DFT results

polar orthorhombic (Pca21) Hf0.5Zr0.5O2 with Ta on 6.25% of the cation sites and N on 3.12% of the anion sites, stress-free, one quasi-random Hf15Zr15Ta2O62N2 cell, uniform polarization reversal through the tetragonal structure / r²SCAN (remark: not checked against measurements) / switching barrier 58.6 meV per formula unit / energy of the reversed state relative to the start, with the dopants left in place -1.2 meV per formula unit / spontaneous polarization (half the charge switched along c) 51.6 μC/cm²
Zn-W co-doped wurtzite AlN with 25% Zn and 8.33% W on the cation sites, zero pressure, single Al32Zn12W4N48 SQS realization, lowest switching path found with all atoms free to move independently, 48 f.u. / r2SCAN+rVV10 (remark: not checked against measurements) / switching barrier 87.9 meV per formula unit